* orthorhombic disilicon dinitride oxide (Cmc2<sub>1</sub>), interstitial Zn (Zn<sub>i</sub>) diffusion, path: the lowest for long-range travel along one line, charge +2: PBEsol (remark: not checked against measurements) activation barrier for hopping 0.64 eV, migration volume (positive if pressure raises the barrier) 13.4 Å³, strain derivative of the migration barrier for biaxial strain in the (001) plane (tensile positive) -174 meV/%, change in migration barrier per unit tensile strain, uniaxial stress along [100] 5 meV/%
* orthorhombic nickel monosilicide (Pnma), interstitial Rh (Rh<sub>i</sub>) diffusion, short axis b, intermediate axis a, long axis c: r2SCAN (remark: not checked against measurements) activation energy for migration in the [010] direction 2.84 eV, activation energy for migration within the (001) plane 3.28 eV, upper bound on the 3D migration barrier 3.34 eV, solution energy at the highest saddle point, relative to bulk Rh 2.91 eV, energy of the true interstitial relative to the lowest-energy configuration, in which it occupies a host site 1.76 eV, direct interstitial hopping barrier (no intermediate substitutional configuration) 1.51 eV
* cubic zirconium monocarbide (Fm-3m), vacancy-assisted Sc migration, on the Zr sublattice, in a pair with one Zr vacancy: RPBE on r2SCAN geometries (remark: not checked against measurements; a lower path may be missing; activation energies built on it missed their lab check) E<sub>m</sub> (3D) 5.28 eV, highest saddle-point energy for solute jumps, relative to the most stable solute–vacancy pair 4.08 eV
* hexagonal zirconium (P6<sub>3</sub>/mmc), vacancy-assisted Sn migration, on the Zr sublattice, in a pair with one Zr vacancy: r2SCAN (remark: not checked against measurements) activation energy for migration within the (001) plane 0.96 eV, upper bound on the 3D migration barrier 1.21 eV, highest saddle-point energy for solute jumps, relative to the most stable solute–vacancy pair 0.96 eV, solute–vacancy binding energy (positive = attractive) 0.12 eV
* NbC (Fm-3m), Ag migration by the vacancy mechanism, on Nb's site, paired with a vacancy of Nb: r2SCAN (remark: not checked against measurements; an upper bound; activation energies built on it missed their lab check) E<sub>m</sub> (3D) 3.47 eV, highest saddle-point energy for solute jumps, relative to the most stable solute–vacancy pair 2.29 eV
* cubic ruthenium aluminide (Pm-3m), vacancy-assisted Cr migration, on the Al sublattice, in a pair with one Al vacancy: RPBE on r2SCAN geometries (remark: not checked against measurements; activation energies built on it missed their lab check) E<sub>m</sub> (3D) 3.22 eV, highest saddle-point energy for solute jumps, relative to the most stable solute–vacancy pair 3.22 eV
* cubic ruthenium monosilicide (Pm-3m), vacancy-assisted Ca migration, on the Ru sublattice, in a pair with one Ru vacancy: RPBE on r2SCAN geometries (remark: not checked against measurements; an upper bound; activation energies built on it missed their lab check) E<sub>m</sub> (3D) 3.15 eV, highest saddle-point energy for solute jumps, relative to the most stable solute–vacancy pair 1.67 eV
* orthorhombic zirconium disilicide (Cmcm), interstitial vanadium diffusion, axis convention c < a < b: PBEsol on r2SCAN geometries (remark: not checked against measurements) activation energy for migration within the (010) plane 2.96 eV, upper bound on the 3D migration barrier 5.68 eV, solution energy at the highest saddle point, relative to bulk V 3.95 eV
* hexagonal molybdenum phosphide (P-6m2), vacancy-assisted Ir migration, on the P sublattice, in a pair with one P vacancy: RPBE on r2SCAN geometries (remark: not checked against measurements; an upper bound; activation energies built on it missed their lab check) activation energy for migration within the (001) plane 1.79 eV, upper bound on the 3D migration barrier 3.28 eV, highest saddle-point energy for solute jumps, relative to the most stable solute–vacancy pair 1.17 eV
* WC (P-6m2), Ir migration by the vacancy mechanism, on W's site, paired with a vacancy of W: r2SCAN (remark: not checked against measurements; activation energies built on it missed their lab check) activation energy for migration within the (001) plane 4.29 eV, upper bound on the 3D migration barrier 4.44 eV, highest saddle-point energy for solute jumps, relative to the most stable solute–vacancy pair 4.29 eV